Calculated properties

Q: What does r2SCAN+rVV10 give for one In adatom at the triangular-microfaceted B step of the Al(111) surface?
A: The distance to the nearest Al atom at the step's foot is 2.94 Å and the magnitude of the Hirshfeld-partitioned spin moment at the step foot is 0.00 μ_B.